| compound | space group | theory | result |
|---|---|---|---|
| Cu<sub>15</sub>Rh<sub>2</sub>Sr<sub>2</sub> | R-3m, No. 166 | r²SCAN | N(E<sub>F</sub>) 0.48 per eV per atom |
| Au<sub>6</sub>Ba<sub>2</sub>BiPt | C2/m, No. 12 | r²SCAN | N(E<sub>F</sub>) 0.33 per eV per atom |
| Au<sub>2</sub>PdSr<sub>2</sub> | C2/m, No. 12 | r²SCAN | unscreened plasma frequency 3.38 eV; rms Fermi velocity ⟨v_F²⟩^(1/2) 5.77 ×10⁵ m/s; figure of merit ρ<sub>0λ</sub> 26.7 ×10⁻¹⁶ Ω m²; lowest free-carrier plasma energy 2.92 eV; maximum plasma frequency 3.92 eV; figure of merit ρλ along the optimal transport axis 20.6 ×10⁻¹⁶ Ω m² |
| Hf3C2As | P63/mmc | r²SCAN | N(E<sub>F</sub>) 0.29 per eV per atom |